Calculated properties

Formula; Space group; Method; Remark; Ratio of bulk modulus to shear modulus; Longitudinal wave speed cL [km/s]; Transverse sound velocity [km/s]; Average sound velocity [km/s]; TD [K]; Minimum lattice thermal conductivity [W m-1 K-1]
Mn-Rh-Ir-Ga compound MnRhIrGa; F-43m; r2SCAN meta-GGA; metallic, and in good metals electrons carry most of the heat; 2.46; 5.15; 2.64; 2.96; 368; 1.0
Zr-Sn compound ZrSn3; Cmcm; r2SCAN meta-GGA; metallic, and in good metals electrons carry most of the heat; 1.88; 4.21; 2.35; 2.62; 269; 0.59
YSc2NiCu2Al3; Amm2; r2SCAN meta-GGA; metallic, and in good metals electrons carry most of the heat; 2.14; 5.83; 3.13; 3.50; 403; 1.0
palladium aluminum telluride Pd9Al2Te; P4/mmm; r2SCAN meta-GGA; metallic, and in good metals electrons carry most of the heat; 3.64; 4.70; 2.11; 2.38; 286; 0.81
strontium iron rhodium oxide Sr3Fe2RhO9; P4/mmm; r²SCAN+U; metallic, and in good metals electrons carry most of the heat; 1.71; 7.03; 4.03; 4.48; 586; 1.6
Nb-Mn-Sn compound Nb2Mn3Sn; P6_3/mmc; r2SCAN meta-GGA; metallic, and in good metals electrons carry most of the heat; 1.48; 5.36; 3.20; 3.54; 416; 1.0
lanthanum copper cobalt oxide La3CuCo2O9; P-3c1; r²SCAN+U; -; 2.54; 6.06; 3.08; 3.45; 454; 1.3
Sc-Ir-Ga-Al compound ScIrGaAl4; P4/mmm; r2SCAN meta-GGA; metallic, and in good metals electrons carry most of the heat; 1.58; 5.98; 3.50; 3.88; 451; 1.1
strontium cobalt rhodium germanide SrCoRhGe2; I-4m2; r2SCAN meta-GGA; metallic, and in good metals electrons carry most of the heat; 1.41; 4.64; 2.80; 3.10; 350; 0.82
Nb-Ir-Al compound NbIrAl; P-62m; r2SCAN meta-GGA; metallic, and in good metals electrons carry most of the heat; 2.29; 5.62; 2.95; 3.30; 393; 1.0
Ta-Ag-Al compound TaAgAl2; P4/mmm; r2SCAN meta-GGA; metallic, and in good metals electrons carry most of the heat; 1.86; 5.33; 2.98; 3.32; 392; 0.99
C12H22CoN4O6; P-1; r²SCAN+rVV10; -; 2.04; 4.20; 2.28; 2.55; 374; 1.2